DFT results

PBEsol predicts that barium tin telluride (BaSnTe<sub>2</sub>) (space group P4/mmm) has a volume of 37 Å³ per atom. PET-OMat-S (machine-learned potential) predicts that Zr<sub>2</sub>GaBi<sub>3</sub> intermetallic (space group P-4m2) has a shear modulus (Hill average) of 37.63 GPa, a Young's modulus (Hill average) of 96.37 GPa, an elastic constant C11 of 94.80 GPa, an elastic constant C12 of 53.71 GPa, an elastic constant C13 of 63.77 GPa and an elastic constant C33 of 112.7 GPa. MACE-MPA-0 (machine-learned potential) predicts that RbCaSbI<sub>6</sub> (space group P312) has a shear modulus (Hill average) of 3.60 GPa, a Young's modulus (Hill average) of 9.44 GPa, an elastic constant C11 of 17.75 GPa, an elastic constant C12 of 8.88 GPa, an elastic constant C13 of 5.56 GPa and an elastic constant C33 of 8.12 GPa. SCAN+rVV10 predicts that ZrAl2Si (space group Cmcm) has a density of states within about 0.2 eV of the Fermi level of 0.268 states/eV per atom. TASK predicts that TlAlCl<sub>2</sub>F<sub>4</sub> (space group C2/m) (remark: doubtful) has a hole mass (harmonic mean over directions) of 1.248 m_e. r²SCAN gives TaNi intermetallic (space group P2<sub>1</sub>/m) a density of states within about 0.2 eV of the Fermi level of 0.976 states/eV per atom, a mean Fermi velocity of 3.190 10⁵ m/s, a shear modulus (Hill average) of 69.38 GPa, a Young's modulus (Hill average) of 188.6 GPa, a Poisson's ratio (Hill average) of 0.359 and a longitudinal speed of sound in a polycrystal of 4.729 km/s. MACE-MPA-0 (machine-learned potential) predicts that strontium magnesium zinc nitride (SrMgZnN<sub>2</sub>) (space group I4mm) has a volume of 16 Å³ per atom. HSE06+D3(BJ) predicts that SbAsTe3 (space group Cm) has a calculated band gap of 0.4 eV.